gas-phase reaction SiH2I2 → SiHI2 + H; a collision-limit estimate on r²SCAN-D4//PBE0-D3(BJ) (remark: not checked against measurements); log10 of an upper bound on the high-pressure rate constant in s⁻¹ at 200 °C -20.6; log10 of an upper bound on the high-pressure rate constant in s⁻¹ at 300 °C -14.0; log10 of an upper bound on the high-pressure rate constant in s⁻¹ at 400 °C -9.4
hafnon (hafnium orthosilicate), N_{O}–H_{i} center, charge +1, spin 1/2, about C1 symmetry, nucleus: O with 1 Si at 1.61 Å and 2 Hf at 2.18 to 2.26 Å, 2.54 Å from the atom with the most spin; HSE (remark: this charge is never the stable one); ¹⁷O Fermi contact term -7.83 MHz; anisotropic ¹⁷O hyperfine coupling constant b (A∥ = a + 2b) -7.64 MHz; oxygen-17 quadrupole coupling constant (QCC) 3.44 MHz; EFG asymmetry (Vxx − Vyy)/Vzz 0.60; atomic spin population (Voronoi partitioning) 0.042 electrons; s-orbital spin population in the atom's PAW sphere 0.001 electrons
gaseous AuMe3(NH3); PBE0-D3(BJ); dipole moment of the molecule, μ 4.49 D; E_HOMO -6.08 eV; theoretical ε_LUMO − ε_HOMO 5.23 eV; ZPVE 387.6 kJ/mol; standard molar entropy at 298 K 418 J/(mol K); harmonic frequency of the mode with the highest IR intensity 1193 cm^-1
the reaction IrH(CO)3* → IrH(CO)2* + CO* on Ir(111); RPBE//rev-vdW-DF2; transition-state energy relative to the adsorbed reactant 0.00 eV
wz-AlN:B,Gd with 16.7% B and 16.7% Gd as percentages of all cation sites, single-domain, fully relaxed Al32B8Gd8N48 supercell, one special quasi-random structure; HSE (remark: the same calculation in r2SCAN+rVV10 missed its lab check); piezoelectric coefficient d33 9.3 pm/V; piezoelectric coefficient d31 -4.2 pm/V; piezoelectric coefficient d15 -4.0 pm/V; thin-film piezoelectric coefficient d33,f along c, substrate-clamped 5.90 pm/V
the aqueous cleavage of the Si-H bond of SiH2(SiH3)-H (a cluster model of silicon) by F⁻, 3 further explicit waters, etchant at 1 mol/L, associative path; ωB97M-V/C-PCM//B3LYP-D4 (remark: this method missed its lab check; the change with temperature is unreliable); common logarithm of the transition-state theory (TST) rate per bond per second in 1 molar etchant at 80 °C -4.6
single Mo adatom on the Cu_0.75Si_0.25 top layer of Cu(111); RPBE (remark: the same calculation in r2SCAN+rVV10 missed its lab check on metal adatoms; functionals disagree on its spin; the added element's arrangement is assumed); ΔE_ads from the free atom (negative = exothermic) -2.294 eV
SiO2 on Si0.75Ge0.25(001) biaxially strained to the Si lattice constant, Si atom (bonded to 1 H at 1.61 Å, 3 Si at 2.34 to 2.36 Å and 1 Ge at 2.61 Å; bonded to the added H; 4.4 Å into the Si0.75Ge0.25 from the interface) at interstitial H (charge -1; 3.4 Å into the Si0.75Ge0.25 from the interface) in a stack; HSE06 ΔSCF (remark: atoms' shifts narrowly missed their lab check; one small model of the interface; the alloy is an ordered stand-in; the frozen core made Si's shifts 12% too large in test molecules); Si 2p CLS vs. the mean BE in the defect-free Si0.75Ge0.25 interior -0.39 eV
gas-phase dissociative electron attachment e⁻ + AlMe(acac) → Al(acac) + CH3⁻, acac: acetylacetonato; PBE0-D3(BJ)//ωB97X-D3(BJ) (remark: not checked against measurements); 0 K thermochemical limit for the reaction 2.07 eV
NH3 adsorbed on the clean In0.5Ga0.5As(110) surface, undissociated, 0.69 molecules/nm²; RPA@PBEsol//r²SCAN+rVV10 (remark: this method missed its lab check; the alloy is an ordered stand-in); adsorption energy (negative if bound) -1.14 eV
AlN, layered hexagonal, buckling suppressed by constraint, cation-site dopants Zn (8.33%) and Si (8.33%), Al40Zn4Si4N48 SQS supercell, one configuration, coherent with wurtzite (0001) at -1% biaxial strain; DFT-LDA (remark: not checked against measurements); ΔE relative to the wurtzite film 503.3 meV per formula unit
gas-phase reaction AlMe2(NiPr2) → AlMe2(NHiPr) + propene; PBE0-D3(BJ); absolute wavenumber of the transition state's imaginary normal mode 1109 cm^-1; breaking C-H bond length in the transition state 1.688 angstrom; breaking N-C bond length in the transition state 1.545 angstrom; interatomic distance between nitrogen and hydrogen in the transition state, for the bond that forms 1.163 angstrom